Computed values

## HfZrBiAs [P-6m2]
r²SCAN results
bulk elastic modulus: 110 GPa